Zr₂PtNiSn₂(112̄0) (#160), 8.9 Å thick film by DFT-PBE -> E_vac − E_F 4.0 eV